Al<sub>2</sub>AgNi [P4/mmm, No. 123], neutral Ni<sub>Ag</sub> center, supercell size: 32 atoms, reference: pure elements / DFT (PBEsol) (remark: doubtful) / formation energy E<sub>f</sub>: -0.57 eV
Zn<sub>4</sub>Mg<sub>2</sub>S<sub>5</sub>Se [P1, No. 1] / MACE-MPA-0 (machine-learned potential) / bulk modulus B: 62 GPa
PtTaSe<sub>2</sub>Te<sub>2</sub> [P-3m1, No. 164], neutral Se<sub>Pt</sub> center, supercell size: 24 atoms, reference: pure elements / hybrid DFT (HSE06) (remark: doubtful: it includes the strain energy of another functional's geometry) / formation energy E<sub>f</sub>: 2.52 eV
Ni<sub>7</sub>Co [P-6m2, No. 187], neutral Co<sub>Ni</sub> center (site 3 of 3), 24-atom cell, Ni-rich growth conditions / r²SCAN+rVV10 (remark: doubtful: it includes the strain energy of another functional's geometry) / formation energy E<sub>f</sub>: -0.46 eV
In<sub>4</sub>N<sub>2</sub>PSb [Cm, No. 8] / DFT (PBEsol) / mean atomic volume: 21.7 Å³/atom
AuCu2AlS4 [I-42m], neutral Al vacancy, 32-atom cell / DFT (PBEsol) / DOS within ~0.4 eV of E<sub>F</sub>: 0.657 states/eV per atom
MgLiCsS<sub>2</sub> [I-4m2, No. 119], (100) surface plane, film thickness 6.2 Å / hybrid DFT (HSE06) / mean nearest-neighbour distance: 2.552 Å / distance between the top and bottom atomic planes of the slab: 4.358 Å / shortest interatomic distance: 2.220 Å
Cd<sub>2</sub>PdMn<sub>3</sub>Ti<sub>2</sub> [Fmmm, No. 69] / DFT (PBEsol) (remark: doubtful) / DOS within ~0.4 eV of E<sub>F</sub>: 0.730 states/eV per atom / spin polarization P close to the Fermi level: -66.62 % / largest local magnetic moment (spin contribution): 2.442 μB
ordered Sn<sub>0.3125</sub>Ge<sub>0.3125</sub>Si<sub>0.375</sub> [Cm, No. 8], Sb<sub>Ge</sub> center (site 2 of 5), dopant: Sb, 20% / DFT (PBEsol) / computed E<sub>LUMO</sub> − E<sub>HOMO</sub>: 0.000 eV
Ba3Sc4O9 [R-3m] / DFT (r2SCAN) / electron effective mass m*: 1.80 m0
HfZr7S4 [C2/m], close pair / DFT (PBEsol) / DOS within ~0.4 eV of E<sub>F</sub>: 0.579 states/eV per atom / pair interaction energy (negative = attractive): 0.006 eV
Cu3AgHg2Si2Se4Te4 [C2] / DFT (PBEsol) / formation energy from the elements: -0.13 eV per atom